| Compound | Case | Method | Remark | Result |
|---|---|---|---|---|
| near-interfacial C atom occupying one Si site in a stack of SiO₂ on the polar planes of 4H-SiC | 0.8 Å into the 4H-SiC from interface 1, the Si face, (0001), of 4H-SiC against SiO2, at a site bonded to 3 C + 1 O, Fermi level at the VBM of 4H-SiC, against graphite and Si | HSE06 | one site in one model; not checked against measurements | E_f (q = 0) 4.80 eV; E_f (q = -1) 7.81 eV |
| CaTiO₃ (perovskite, 8 f.u. cell, 2 Zr in place of Ti) | one SQS supercell relaxed to zero stress, P1 symmetry, pseudocubic a ≤ b ≤ c | PBEsol | the same calculation in PBEsol on the r2SCAN+rVV10 structure missed its lab check; functionals give different space groups | electronic contribution to the permittivity along a 5.73; optical dielectric constant along the b axis 5.65; c-axis electronic dielectric constant 5.52 |
| H-terminated Si(111) (one H per surface Si atom) | etch step (*Si)SiI3 + H2O(g) → *SiH + SiI3(OH)(g) (H2O breaking the last Si-Si back bond), lateral cell size: 1.15 nm² | HSE06-D3(BJ)//r²SCAN+rVV10 | its k-points omit Γ, so the gap may be too wide | calculated gap between the highest occupied and lowest unoccupied levels of the thin slab before reaction, including surface states 1.85 eV; slab HOMO energy vs. vacuum before the reaction step -5.55 eV; vacuum-aligned LUMO level of the starting slab -3.69 eV; calculated energy gap E_g of the thin slab with its surface states at the transition state 1.77 eV; calculated electronic band gap of the thin slab model at the end of the step, including surface states, with any evolved gas removed 1.85 eV; highest occupied eigenvalue of the reacted slab, referenced to the vacuum level, with no gas-phase products present -5.27 eV |
| 4H-silicon carbide | carbon divacancy (V_C–V_C), at the h site of C and the k site of C, spin moment 1 μB in charge state +3 and 0 μB in charge state +2 | r²SCAN | the pair isn't bound at some charges; other motions may carry the capture; one vibration describes it poorly; such barriers missed their lab check, and real ones can be far lower | Marcus-theory energy barrier to electron capture, initial charge +3 1.54 eV |
| the reaction SiHF* → SiF* + H* on Mo/Si-terminated tetragonal MoSi2(110) | - | harmonic transition-state theory on RPBE//rev-vdW-DF2 | - | base-10 logarithm of the forward reaction rate constant in s⁻¹ at 200 °C 6.9; base-10 logarithm of the forward reaction rate constant in s⁻¹ at 300 °C 8.0; base-10 logarithm of the forward reaction rate constant in s⁻¹ at 400 °C 8.8; log10 of the reverse rate coefficient in s⁻¹ per surface site at 300 °C, for unit coverages of the reacting species 8.1 |
| bare Cu(111) surface | ordered monolayer of the phosphonic acid C2H7O3P (R-PO(OH)2 → RPO3H* + ½ H2, R = ethyl), areal density 4.55 nm⁻², 1-molecule supercell | BEEF-vdW on rev-vdW-DF2 geometries | this kind of calculation missed its lab check; such changes were mostly too negative | work function shift relative to the uncoated surface -0.97 eV |
| polar o-ZrO₂ with 12.5% of the cations replaced by Y and 3.12% of the O sites left vacant as compensation | one Zr₂₈Y₄O₆₂ quasi-random supercell as a single-domain (001) film, equibiaxial strain of +2%, Voigt axes set with 1 on the long axis and 3 on the polarization vector counted from the fluorite structure | r²SCAN+rVV10 | not checked against measurements; a more distorted form of the stress-free polar phase is lower | elastic stiffness constant C44 70 GPa; elastic stiffness constant C55 57 GPa; elastic stiffness constant C66 84 GPa |
| cyclo[CH(SiH)CHCHCHCH]/Mo₃Si(110) adsorption system (Si-terminated surface) | - | rev-vdW-DF2 | some starts fell apart, so it may be short-lived | net Bader charge of the adsorbate -0.12 e; work function shift on adsorption at 1 adsorbate per 1.35 nm² -0.30 eV; highest harmonic vibrational frequency of the adsorbate 3141 cm^-1 |